## TaTi7N8 (space group Fm-3m, #225), V_N[0] defect, N-rich
PBEsol results
E_form: 2.65 eV

## stannite-type SnHgCu2Te4, V_Cu[0] defect, Cu-rich
r2SCAN results
E_form: 0.35 eV

## AlFe3Mn4 (space group Immm, #71), V_Mn[0] defect, Mn-rich
r2SCAN results
E_form: 1.77 eV

## BiInS2 (space group R-3m), neutral Bi vacancy, Bi-rich
r2SCAN results
E_form: 0.90 eV

## YPdGa (space group Pnma), neutral Ga vacancy, Ga-rich
r2SCAN results
E_form: 2.09 eV

## CuNbS2 (space group P63mc), neutral S vacancy, S-rich
r2SCAN results
E_form: 2.87 eV

## Ti5YN4 (space group C2/m, #12), V_N[0] defect, N-rich
r2SCAN results
E_form: 3.94 eV

## La2FeGaO6 (space group P21/c), neutral O vacancy, O-rich
r2SCAN results
E_form: 4.97 eV

## Mo3VO6 (space group R3, #146), v_O[0] defect, O-rich
r2SCAN+U results
E_form: 5.40 eV

## chalcopyrite CaGeN2, V_N[0] defect, N-rich
r2SCAN results
E_form: 2.89 eV

## monoclinic HfO2 (space group P21/c, #14), V_Hf[0] defect, Hf-rich
r2SCAN results
E_form: 15.47 eV

## Mg3SbN (space group Pm-3m), neutral N vacancy, N-rich
r2SCAN+rVV10 results
E_form: 3.34 eV

## ordered Hf0.75Zr0.25N (space group P63/mmc, #194), V_N[0] defect, N-rich
PBEsol results
E_form: 3.49 eV

## Ga9Ir3Ho2 (space group Cmcm, #63), V_Ga[0] defect, Ga-rich
r2SCAN results
E_form: 2.00 eV

## Ti2Pd5Pt5 (space group C2/m), neutral Pd vacancy, Pd-rich
r2SCAN results
E_form: 1.23 eV

## Al2Ga4O9 (space group P-3c1, #165), V_O[0] defect, O-rich
r2SCAN results
E_form: 5.56 eV

## HgAg2SiSe3S (space group Cm, #8), V_S[0] defect, S-rich
r2SCAN+rVV10 results
E_form: 1.74 eV

## wurtz-kesterite ZnAg2SiS4, V_S[0] defect, S-rich
r2SCANh results
E_form: 2.69 eV

## TaHf2C3 (space group Pnma, #62), V_C[0] defect, C-rich
r2SCAN results
E_form: 0.98 eV

## M-fergusonite NbSmO4, V_O[0] defect, O-rich
r2SCAN results
E_form: 6.14 eV

## Sr3GeN3 (space group R-3), neutral N vacancy, N-rich
r2SCAN results
E_form: 1.77 eV

## Ba4Ge2Te5Se3 (space group P1, #1), V_Te[0] defect, Te-rich
r2SCAN+rVV10 results
E_form: 1.01 eV

## AuBi2NdO4 (space group P4/mmm, #123), V_Bi[0] defect, Bi-rich
r2SCAN results
E_form: 5.14 eV

## Nb4BaK3O12 (space group Im-3m, #229), V_O[0] defect, O-rich
r2SCAN results
E_form: 5.98 eV

## Cd2Ca (space group Imma, #74), V_Ca[0] defect, Ca-rich
r2SCAN results
E_form: 2.28 eV

## Ta3O6N (space group Cm, #8), V_Ta[0] defect, Ta-rich
r2SCAN results
E_form: 10.79 eV

## orthorhombic Ni3As2O8, V_Ni[0] defect, Ni-rich
r2SCAN+U results
E_form: 5.40 eV

## Er3HfN4 (space group Cmmm), neutral N vacancy, N-rich
r2SCAN results
E_form: 4.57 eV

## SrPbTi2O6 (space group Amm2), neutral O vacancy, O-rich
r2SCAN+U results
E_form: 5.37 eV

## ScLa3O6 (space group Ia-3, #206), V_O[0] defect, O-rich
r2SCAN results
E_form: 5.94 eV

## MgCs6Te4 (space group P63mc, #186), V_Mg[0] defect, Mg-rich
r2SCAN+rVV10 results
E_form: 3.90 eV

## LaKSiSe4 (space group P21, #4), V_Se[0] defect, Se-rich
r2SCAN+rVV10 results
E_form: 2.48 eV